Computed values

Q: What does HSEsol give for the Ni1 O4 W1 (001) surface (#14) (film thickness 7.5 Å)?
A: The largest on-site spin moment is 1.717 μ_B.

Task: estimate the r2SCAN+SOC result for Ge2 Pt1 Ti6 (#189).
Answer: electronic density of states near the Fermi level (within about 0.4 eV) 0.917 states/eV per atom

Task: estimate the DFT-HSE06 result for Ni5GaSe8 (I-4m2).
Answer: electronic density of states near the Fermi level (within about 0.4 eV) 0.502 states/eV per atom

Q: What does PET-OMat-S (machine-learned potential) give for a neutral Ni vacancy (site 4 of 4) in MgZr3Ni8 (Cm) (36-atom cell, from the pure elements)?
A: The defect formation energy is 2.2 eV.

Task: estimate the DFT-HSE06 result for Be at the Pd position (BePd) in merenskyite (PdTe2) (1/9 substitution).
Answer: electronic density of states near the Fermi level (within about 0.4 eV) 0.350 states/eV per atom

Task: estimate the DFT-r2SCAN result for a (110)-cut slab of Nb1 O4 Ti1 (thickness ≈ 7 Å, indexed as {100} in the underlying tetragonal cell, Se substituted for the outermost O).
Answer: electronic density of states near the Fermi level (within about 0.2 eV) 0.354 states/eV per atom

Q: What does PET-OMat-S (machine-learned potential) give for Tl at the Al position (TlAl) in Al3 Fe2 Si1 (#227) (1/12 substitution)?
A: The substitution energy E_sub is 2.3 eV.

Q: What does DFT-HSE06 give for the Mo1 Nb3 W4 (110) surface (#99) (film thickness 11.2 Å) (remark: doubtful: it includes the strain energy of another functional's geometry)?
A: The γ_surf is 3.1 J m-2.

Q: What does DFT-r2SCAN give for the Ga1 Rh1 V2 (100) surface (#139) (film thickness 4.1 Å)?
A: The theoretical band gap is 0.0 eV.

Q: What does DFT-PBEsol give for Au1 Ni1 Pd1 Ti1 (#119) (remark: without LO-TO splitting)?
A: The ω_max(Γ) is 232 cm⁻¹.

Q: What does DFT-r2SCAN give for the Nb1 Ti1 (110) surface (#139) (film thickness 4.9 Å)?
A: The electronic density of states near the Fermi level (within about 0.2 eV) is 1.227 states/eV per atom.

Task: estimate the r2SCAN+rVV10 result for a neutral Te vacancy (VTe) (3-fold site) in Bi1 Ge1 Te3 (#2) (supercell size: 30 atoms, reference: pure elements).
Answer: defect formation energy 0.7 eV

Q: What does DFT-PBEsol give for Au2 Ga1 La1 Zn1 (#22)?
A: The elastic-constant Debye temperature TD is 140.4 K.

Task: estimate the r2SCAN+SOC result for a neutral Ga-on-S antisite in BaCu2GaS4 (I-42m) (32-atom cell).
Answer: electronic density of states near the Fermi level (within about 0.4 eV) 0.299 states/eV per atom

Task: estimate the DFT-PBEsol result for BaAg2BiAs (P4/nmm).
Answer: formation energy from the elements -0.5 eV atom⁻¹

Q: What does DFT-PBEsol give for Nb at the Ti position (NbTi) in Ga1 Ir4 Ti1 Zn2 (#123) (1/4 substitution)?
A: The electronic density of states near the Fermi level (within about 0.4 eV) is 0.187 states/eV per atom.

Task: estimate the DFT (LDA) result for a two-dimensional (2D) nanosheet of Pt1 Se6 Sn2 (#12) (2L).
Answer: VBM depth below vacuum 5.8 eV

Task: estimate the SevenNet-l3i5 (machine-learned potential) result for YZrTiNi9 (R3m).
Answer: formation energy from the elements -0.4 eV atom⁻¹

Q: What does r2SCAN+D3(BJ)-ATM give for a neutral Ag vacancy (VAg) (next to 6 Ag and 6 In) in Ag5 In4 (#2) (supercell size: 36 atoms, chemical potential limit: In-rich) (remark: doubtful: it includes the strain energy of another functional's geometry)?
A: The defect formation energy is 0.4 eV.

Task: estimate the BEEF-vdW result for the Ca2 In1 Pt2 (100) surface (#15) (film thickness 19.3 Å).
Answer: work function 3.5 eV

Q: What does r2SCAN+rVV10 give for Bi at the Se position (BiSe) (next to 1 Mo and 2 W) in Mo1 Se8 Ti1 W2 (#25) (1/16 substitution)?
A: The electronic density of states near the Fermi level (within about 0.4 eV) is 0.426 states/eV per atom.

Q: What does DFT-HSE06 give for Co4 Cu3 Ni6 Pt1 (#1)?
A: The electronic density of states near the Fermi level (within about 0.4 eV) is 0.292 states/eV per atom, the spin polarisation in the vicinity of the Fermi level is -31.01 % and the largest on-site spin moment is 2.211 μ_B.

Task: estimate the DFT-r2SCAN result for the (010) surface of Cd3Hg2Se2Te3 (Cm) (6.7 Å film).
Answer: VBM depth below vacuum 5.5 eV

Q: What does DFT (LDA) give for F6 Ni1 Pb1 (#148)?
A: The net magnetization is 0.2 Bohr magnetons per atom.

Q: What does mBJ give for a neutral Al vacancy (VAl) (4-fold site) in theta-Al2O3 (30-atom supercell)?
A: The net spin magnetic moment per cell is 3 μ_B and the largest on-site spin moment is 0.770 μ_B.

Task: estimate the DFT-PBEsol result for a neutral Pt antisite on the In site (PtIn) in In2 Pt9 Zn1 (#123) (24-atom supercell).
Answer: electronic density of states near the Fermi level (within about 0.4 eV) 0.878 states/eV per atom

Task: estimate the DFT-PBEsol result for La1 Ni6 Pt4 Y1 (#71).
Answer: formation energy from the elements -0.5 eV atom⁻¹

Task: estimate the DFT-HSE06 result for Ge at the Ga position (GeGa) (site 4 of 6) in As2 Ga6 N3 Sb1 (#8) (1/18 substitution) (remark: doubtful: it includes the strain energy of another functional's geometry).
Answer: substitution energy E_sub 0.5 eV

Task: estimate the DFT-PBEsol result for the Mn1 Ru1 V1 Zn1 (110) surface (#216) (film thickness 4.2 Å) (remark: doubtful).
Answer: work function 4.7 eV

Task: estimate the rev-vdW-DF2 result for the As1 S5 Sc6 (010) surface (#12) (film thickness 16.5 Å).
Answer: work function 3.2 eV

Task: estimate the DFT-HSE06 result for Ba substituting for Zr in ZrO2 (P42/nmc) (1 in 16).
Answer: average of the 4 shortest interatomic distances from the doping site 2.569 Å and atomic volume change ΔΩ/Ω0 3.651 %

Q: What does mBEEF give for C1 Cu4 Se7 Sn2 Zn2 (#1) (pair in the close arrangement) (remark: doubtful: it includes the strain energy of another functional's geometry)?
A: The E_int of the pair (< 0 for attraction) is 0.078 eV.